Calculated properties

Crystal  Case  Functional  Remark  Result
a-InGaZnO4 at a low density of 5.53 g/cm³  Ga atom (bonded to 4 O; 3.09 Å from the defect) at an O vacancy holding two H (charge 0; as two H on metals; the missing O was bonded to 3 In and 1 Ga; nearest metals Ga at 1.9 Å, In at 2.3 Å, In at 2.4 Å, In at 2.8 Å and In at 3.6 Å)  r2SCAN  such values missed their lab check; a learned potential made the glass; includes a lasting rearrangement of the glass  ⁷¹Ga NMR quadrupolar coupling parameter C_Q 24.9 MHz; quadrupolar asymmetry parameter ηQ 0.12
glassy Ga2O3  Ga atom (bonded to 5 O at 1.87 to 2.02 Å), defect-free, quenched sample 3  LAK on r²SCAN geometries  such values missed their lab check; a learned potential made the glass  ⁷¹Ga NMR quadrupolar coupling parameter C_Q 6.1 MHz